| Crystal | Symmetry | Case | Functional | Remark | Result |
|---|---|---|---|---|---|
| amorphous gallium zinc oxide with an atomic Ga:Zn ratio of 1:2 | - | Zn atom (with a share of the trapped electrons; neighbours O at 2.02, 2.03 and 2.16 Å; nearest metal Zn at 2.34 Å; 2.7 Å from the defect) at interstitial H (charge -1; as a hydroxyl; nearest metals Zn at 2.4 Å, Zn at 2.4 Å, Zn at 2.4 Å, Zn at 2.7 Å and Ga at 2.9 Å) | HSE06 on r2SCAN geometries | such values missed their lab check; a learned potential made the glass; it may ionize in a larger cell; metals trap two of the electrons, and in HSE06 such forms are almost never as stable as charge +1; includes a lasting rearrangement of the glass | ⁶⁷Zn quadrupole coupling constant (C_Q) -22.1 MHz; quadrupolar asymmetry 0.68 |
| solid Fe(C15H19)2 (C15H19 has SMILES CC(C)c1c[c-](C(C)C)c2ccccc12) | - | molecular crystal, space group P21/c, 4 formula units per primitive cell | rev-vdW-DF2 | - | D_calc 1.293 g/cm3; unique-axis lattice constant 9.709 angstrom |
| wurtzite AlN | P63mc | C on N's site next to S on N's site, charge +1, spin 1/2, about Cs symmetry, nucleus: S with 4 Al at 2.21 to 2.30 Å, part of the defect, 2.96 Å from the atom with the most spin | r2SCAN on HSE06 geometries | - | ³³S nuclear quadrupole coupling constant -3.99 MHz; ∫(ρ↑ − ρ↓) dV over the atom's Voronoi cell 0.075 electrons |
| reaction Si2H6* → SiH3SiH2* + H* on Rh(211) precovered with 1.7 hfac per nm² | - | 1.78 nm² cell, hfac: hexafluoroacetylacetonate | harmonic transition-state theory on optB88-vdW//rev-vdW-DF2 | the same calculation in rev-vdW-DF2 missed its lab check on clean surfaces' barriers; the layer has a lower arrangement that the search missed; the search may have missed a lower arrangement of the layer; the saddle is mainly another motion than the bond's breaking | log10 of the reactive sticking probability at 300 °C, assuming no blocking by the layer -2.0 |
| solution equilibrium [Rh(H2O)6]^3+ + C5H7O2^- <=> [Rh(C5H7O2)(H2O)4]^2+ + 2 H2O with water as the solvent | - | ligand, in any protonation state: acetylacetonate | r2SCAN-D4/SMD//B3LYP-D4 with no outer waters | the same calculation in ωB97M-V/SMD missed its lab check; the method's mean absolute error on like measurements is 10.1 log units | log stability constant (log₁₀ K) at 25 °C 32.0 |
| amorphous In-Ga-Zn oxide (In:Ga:Zn = 2:3:1) | - | O atom (neighbours Ga at 1.90 Å (which has 3 O), In at 2.15 Å (6 O), In at 2.20 Å (5 O); 3.25 Å from the defect) at an O vacancy (charge 0; the missing O was bonded to 2 Ga and 1 Zn; nearest metals Ga at 1.6 Å, Ga at 1.7 Å, Zn at 2.7 Å, Ga at 3.4 Å and Zn at 3.5 Å) | HSE06 on r2SCAN geometries | such values missed their lab check; a learned potential made the glass | nuclear quadrupole coupling constant C_Q of ¹⁷O 5.13 MHz; quadrupolar asymmetry 0.40 |
| wurtzite GaN | - | (F(N)–S(N)) defect complex, spin state with total moment 1 μB for defect charge +2 and 0 μB for defect charge +1 | r²SCAN | one charge is never the lowest (negative U); the pair isn't bound at some charges; this method missed its lab check | E(+2/+1) - E_VBM 1.03 eV; E_CBM - E(+2/+1) 1.34 eV |
| reaction Mo((CH3)3CN)2(N(CH3)2)2* + O* → Mo((CH3)3CN)2(CH3NCH2)(N(CH3)2)* + OH* on Mo(321) precovered with 7.8 O per nm² | - | periodic surface cell of 1.67 square nanometres | harmonic transition-state theory on RPBE//rev-vdW-DF2 | the layer rearranges into a higher form than its reference, and a lower one may exist; it may split as it lands; may be too fast, as any rise to the separated fragments isn't counted | log10 of the forward reaction rate per site in s⁻¹ at unit coverages and 200 °C -5.9; log10 of the forward reaction rate per site in s⁻¹ at unit coverages and 300 °C -2.5; log10 of the forward reaction rate per site in s⁻¹ at unit coverages and 400 °C -0.2 |
| gas-phase dissociative ionization e⁻ + MgCl(NEtMe) → MgCl⁺ + NEtMe + 2 e⁻ | - | - | r2SCAN-D4//ωB97X-D3(BJ) | not checked against measurements | 0 K thermochemical threshold energy 10.45 eV |
| the aqueous cleavage of the Si-O bond of Si(OH)F2-OSiH3 (a cluster model of SiO2) by H3PO4 with H3O⁺ | - | 3 further explicit waters, etchant at 1 mol/L, its parts already together, associative path | ωB97M-V/SMD//B3LYP-D4 | this method missed its lab check; the change with temperature is unreliable | ΔG‡(80 °C, largest rise from reactants or any earlier minimum) 75.6 kJ/mol; log10 of the Eyring rate constant per bond (s⁻¹) at 80 °C and 1 M preassociated etchant 1.7; ΔG‡(160 °C, largest rise from reactants or any earlier minimum) 92.5 kJ/mol; log10 of the Eyring rate constant per bond (s⁻¹) at 160 °C and 1 M preassociated etchant 1.8 |
| amorphous mixed oxide of indium, gallium and zinc in the atomic proportions 2:1:3 | - | O atom (bonded to 3 In and 1 Zn; 2.83 Å from the defect) at an O vacancy (charge +2; the missing O was bonded to 1 In and 3 Zn; nearest metals Zn at 1.9 Å, Zn at 2.1 Å, In at 2.5 Å, Zn at 2.6 Å and Zn at 3.1 Å) | LAK on r2SCAN geometries | such values missed their lab check; a learned potential made the glass | nuclear quadrupole coupling constant C_Q of ¹⁷O 1.65 MHz |
| Pd in place of one Cu atom in the top plane of the Cu(111) surface | - | - | r2SCAN+rVV10 on rescaled rev-vdW-DF2 geometries | the same calculation in rev-vdW-DF2 missed its lab check on pure metals | Pd_Cu defect formation energy with chemical potentials from solid Pd and solid Cu -0.55 eV; segregation energy ΔE_seg referenced to a like site 4.1 Å beneath the surface (negative values favour this site) -0.13 eV |
| HfO2 | Pca21 | Si on Hf's site next to a vacancy of O, charge -3, spin 1/2, on the O site with 3 Hf at a mean 2.10 Å, about C1 symmetry, nucleus: Hf with 6 O at 2.03 to 2.23 Å, 3.14 Å from the atom with the most spin | HSE06 | hardly checked against measurements for such a metal; the electron may be partly the host's own; the orbital term is left out, and may be large; the isotropic part lacks core polarization | ¹⁷⁷Hf Fermi contact hyperfine interaction 195 MHz; axial part (A∥ − A_iso)/2 of the ¹⁷⁷Hf hyperfine tensor 10.1 MHz |
| molybdenite (MoS2) | P63/mmc, No. 194 | point defect Fe(i) | DD-RSH-CAM | a lower state may be missing; less sure for a partly filled d or f shell; a charge may not be stable; this method missed its lab check | E_CBM - E(+2/-1) 0.11 eV |
| gaseous SeF3 | - | name: selenium trifluoride | G0W0@ωB97X-D3(BJ)//ωB97X-D3(BJ) | not checked against measurements | binding energy of occupied level 13 counted down from the HOMO, degenerate levels counted once 24.8 eV; binding energy of occupied level 14 counted down from the HOMO, degenerate levels counted once 36.5 eV; binding energy of occupied level 15 counted down from the HOMO, degenerate levels counted once 38.7 eV |
| baddeleyite (ZrO2) | - | (Si(Zr)–v(O)) defect complex, charge 0, on the O site with 3 Zr at 2.05 to 2.16 Å, atom: Si with 3 O at 1.69 to 1.80 Å, part of the defect | r2SCAN ΔSCF | such values missed their lab check; the frozen core may make Si's shifts 10 to 20% too large | Si 2p binding energy minus that of silicon substituting for zirconium in charge state 0 -1.82 eV; Si 2p initial-state CLS vs. Si_Zr (q = 0) -1.14 eV; Si 2p XPS shift due to final-state effects (referenced to silicon substituting for zirconium in the 0 charge state) -0.68 eV |